Compound & Space group & Theory & Result \\
\hline
SnCs$_{2}$I$_{4}$Br$_{2}$ & #12 & r²SCAN+rVV10 shifted to the HSE06 gap & refractive index at 589 nm normal to the bc plane 2.10; b-axis refractive index at 589 nm 2.24; refractive index at 589 nm for light polarized along c 2.24 \\
Pt$_{3}$PdS$_{8}$ & #166 & r²SCAN+rVV10 shifted to the HSE06 gap & refractive index perpendicular to the c axis at 589 nm 4.69; refractive index at 589 nm for light polarized along c 3.46 \\
InSr$_{2}$SbO$_{6}$ & #12 & r²SCAN shifted to the HSE06 gap & b-axis refractive index at 589 nm 1.94; refractive index at 589 nm normal to the bc plane 1.95; refractive index at 589 nm for light polarized along c 1.97 \\
Pm$_{3}$LaCs$_{4}$Se$_{8}$ & #166 & r²SCAN+rVV10 shifted to the HSE06 gap & refractive index perpendicular to the c axis at 589 nm 2.48; refractive index at 589 nm for light polarized along c 2.35 \\
Tl2Cu2Hf3Se8 & C2/m & r²SCAN+rVV10 shifted to the HSE06 gap & real part of the refractive index at 589 nm with the electric field 10° off the a axis 3.27; b-axis refractive index at 589 nm 3.66; principal refractive index at 589 nm (axis nearly normal to the ab plane) 3.81 \\
Mg$_{2}$SrK$_{3}$Cl$_{9}$ & #164 & r²SCAN+rVV10 shifted to the HSE06 gap & refractive index perpendicular to the c axis at 589 nm 1.64; refractive index at 589 nm for light polarized along c 1.65 \\
BaNi(SeO4)2 & R-3 & r²SCAN+U shifted to the HSE06 gap & refractive index perpendicular to the c axis at 589 nm 1.85; refractive index at 589 nm for light polarized along c 1.79 \\
CuLi$_{3}$F$_{7}$ & #8 & r²SCAN shifted to the HSE06 gap & b-axis refractive index at 589 nm 1.56; refractive index along c* at a wavelength of 589 nm 1.63; refractive index n$_{a}$ at 589 nm 2.00 \\